{"compound": "Mo(C6H6)2 on am-SiO2 with a surface OH concentration of 4.1×10¹⁴ cm⁻²", "system": "non-dissociative adsorption, θ = 0.69 nm⁻²", "method": "r²SCAN+rVV10", "remark": "one small patch, and a learned potential made the glass; the surface is metastable, as it has a lower form", "deformation energy of the surface [eV]": 0.15, "deformation energy of the adsorbate [eV]": 0.05, "interaction energy of the deformed adsorbate and surface [eV]": -1.26, "nonlocal dispersion term of the adsorption energy [eV]": -0.52}
{"compound": "NF3 on Si(100)-(2×1) where every dimer carries one NH2 on one atom and one H on the other, the NH2 always on the same side of the row", "system": "non-dissociative adsorption, θ = 0.85 nm⁻²", "method": "r²SCAN+rVV10", "remark": "at best metastable, as a reacted form is lower in r2SCAN+rVV10", "deformation energy of the surface [eV]": 0.00, "deformation energy of the adsorbate [eV]": 0.00, "interaction energy of the deformed adsorbate and surface [eV]": -0.18, "nonlocal dispersion term of the adsorption energy [eV]": -0.12, "zero-point energy change on adsorption [eV]": 0.01, "highest harmonic wavenumber of the adsorbate [cm-1]": 1032}